* Li2CoSiO4 (Pmn21): r²SCAN+U spacing between the uppermost valence band and the next one of like spin 0.03 eV
* AcGeMoO6 (P312): r²SCAN+U spacing between the uppermost valence band and the next one of like spin 1.68 eV
* ZnPdF4 (C2/c): r2SCAN spacing between the uppermost valence band and the next one of like spin 0.00 eV
* BiNiIO6 (P-31c): r2SCAN spacing between the uppermost valence band and the next one of like spin 0.13 eV